{"compound": "Mo5Se8Te2", "system": "Sc substituting for Mo (site 4 of 5) in a sheet, 10% Sc", "method": "HSE", "remark": "doubtful", "net magnetic moment of the simulation cell (spin only) [μB]": 0.000, "largest atomic spin magnetic moment [μB]": 0.003}
{"compound": "Zn₅Pd₆Mg", "space_group": "#65", "system": "neutral Mg_{Zn} defect (site 3 of 3), 36-atom cell", "method": "BEEF-vdW", "density of states within about 0.4 eV of the Fermi energy [states/eV per atom]": 0.267}
{"compound": "ZnV₈", "space_group": "#139", "method": "LDA", "density of states within about 0.4 eV of the Fermi energy [states/eV per atom]": 1.265}
{"compound": "ZnBeSe₂(110)", "space_group": "#31", "system": "10.2 Å film", "method": "r²SCAN", "specific surface energy [J m-2]": 0.9}
{"compound": "Fe2Si", "space_group": "P-3m1", "method": "HSE", "density of states within about 0.2 eV of the Fermi energy [states/eV per atom]": 0.334, "DOS spin polarization near EF [%]": -24.05, "largest atomic spin magnetic moment [μB]": 2.980}
{"compound": "trirutile V₂WO₆(001)", "system": "17.2 Å film", "method": "GGA-PBEsol", "remark": "doubtful: the cells may differ in a second way, such as a distortion that only some of them made, so their differences needn't come from the stated change", "DOS spin polarization near EF [%]": 37.67}
{"compound": "AlCu₂LaMg(100)", "space_group": "#119", "system": "6.2 Å film", "method": "HSEsol", "remark": "doubtful: it includes the strain energy of another functional's geometry", "specific surface energy [J m-2]": 1.2}
{"compound": "tetragonal germanium phosphide", "system": "neutral Ge_{P} defect, 32-atom cell", "method": "HISS", "density of states within about 0.4 eV of the Fermi energy [states/eV per atom]": 0.202}
{"compound": "IrCuLaGe₂(100)", "space_group": "#119", "system": "6.3 Å film", "method": "rev-vdW-DF2", "work function [eV]": 3.8}
{"compound": "Bi₂NiCoZr₂", "space_group": "#115", "method": "HISS", "density of states within about 0.4 eV of the Fermi energy [states/eV per atom]": 0.297}
{"compound": "Mg₃Ba₂Si₄", "space_group": "#12", "method": "r²SCAN", "lattice parameter along the a axis [Å]": 12.08, "unit-cell edge length b [Å]": 4.630, "lattice parameter c [Å]": 15.68, "∠(a, c) of the conventional cell [°]": 94.95}
{"compound": "Ni2Au2In", "space_group": "C2/c", "system": "Sn substituting for In, 1 in 6", "method": "r²SCAN", "substitution energy E_sub [eV]": 0.1}
{"compound": "Ta₄Hf₂C₅", "space_group": "#12", "method": "HISS", "density of states within about 0.4 eV of the Fermi energy [states/eV per atom]": 0.217}
{"compound": "CuRbO", "space_group": "#139", "system": "Cd_{Cu} defect, 1 in 12", "method": "r²SCAN", "lattice parameter along the a axis [Å]": 9.593, "lattice parameter c [Å]": 5.810, "mean dopant-site bond length (CN = 2) [Å]": 2.178, "change in average atomic volume [%]": 2.246}
{"compound": "BiScS₂(010)", "space_group": "#15", "system": "9.1 Å film", "method": "r2SCAN+SOC", "work function [eV]": 4.5}
{"compound": "GaNiV(112̄0)", "space_group": "#194", "system": "4.1 Å film", "method": "HSE", "density of states within about 0.2 eV of the Fermi energy [states/eV per atom]": 0.745}
{"compound": "copper aluminum diselenide", "space_group": "#84", "system": "Zn_{Cu} defect, 1 in 8", "method": "r²SCAN", "remark": "doubtful: the cell's symmetry or starting geometry may have kept it from a lower structure", "substitution energy E_sub [eV]": 1.1}
{"compound": "AlGaAu₂Ba(100)", "space_group": "#129", "system": "9.2 Å film", "method": "HSE", "remark": "doubtful: it includes the strain energy of another functional's geometry", "specific surface energy [J m-2]": 0.7}
{"compound": "CaKRbH₄", "space_group": "#107", "system": "neutral V_{Ca} defect, 35-atom cell", "method": "WC", "remark": "doubtful", "computed widest DOS gap near the Fermi level EF [eV]": 1.490}
{"compound": "TlLa₂NaS₄", "space_group": "#10", "method": "r²SCAN", "average volume per atom [Å3/atom]": 28}
{"compound": "Cu₄Sc₃Ge₄", "space_group": "#71", "method": "LDA", "density of states within about 0.4 eV of the Fermi energy [states/eV per atom]": 0.272}
{"compound": "Hf3ZrTi2S4Se8", "space_group": "P1", "method": "r2SCAN+D3(BJ)", "formation energy [eV atom⁻¹]": -1.6}
{"compound": "ScAsSe(001)", "space_group": "#62", "system": "9.0 Å film", "method": "r2SCAN+D3(BJ)-ATM", "IP [eV]": 4.9}
{"compound": "HgMg₂Se₂Te", "space_group": "#36", "method": "LDA", "remark": "doubtful", "average electron effective mass [m0]": 0.13}
{"compound": "NiCu₃Ca₂As₄", "space_group": "#115", "system": "neutral Cu_{Ca} defect, 30-atom cell, from the pure elements", "method": "HSE", "remark": "doubtful: it includes the strain energy of another functional's geometry", "defect formation energy [eV]": 3.6}
{"compound": "Al₂ZnPtCa", "space_group": "#107", "method": "SevenNet-l3i5 (machine-learned potential)", "bulk modulus B [GPa]": 77}
{"compound": "Mn2GeSe4", "space_group": "I-42m", "system": "(101) surface, 5.1 Å film", "method": "PBEsol+DMFT", "remark": "not the ground state", "computed bandgap [eV]": 2.0}
{"compound": "AlB2", "space_group": "P6/mmm", "system": "Ir substituting for Al, 1 in 24", "method": "WC", "density of states within about 0.4 eV of the Fermi energy [states/eV per atom]": 0.139}
{"compound": "Ni₆ScGe₄", "space_group": "#187", "system": "Bi_{Ge} defect (9-fold site), 1 in 12", "method": "r²SCAN", "lattice parameter along the a axis [Å]": 6.820, "lattice parameter c [Å]": 3.675, "mean dopant-site bond length (CN = 9) [Å]": 2.561, "change in average atomic volume [%]": 3.171}
{"compound": "ordered Ga₀.₂₅Al₀.₇₅P", "space_group": "#25", "system": "neutral Al_{Ga} defect, under -0.75% of biaxial strain in the (100) plane ({110} on the underlying cubic axes), 32-atom cell", "method": "HSE", "computed widest DOS gap near the Fermi level EF [eV]": 2.191, "computed HOMO-LUMO energy gap ΔEHL [eV]": 2.191}
{"compound": "Ir₅Ta(010)", "space_group": "#65", "system": "11.6 Å film", "method": "HSE", "work function [eV]": 5.0}
{"compound": "ScInBiO2", "space_group": "I4mm", "method": "r²SCAN", "crystal density [g/cm³]": 7.267, "average nearest-neighbor distance ⟨dNN⟩ [Å]": 2.345, "average nearest-neighbor distance around Sc (CN = 4) [Å]": 2.052, "average nearest-neighbor distance around In (CN = 4) [Å]": 2.220}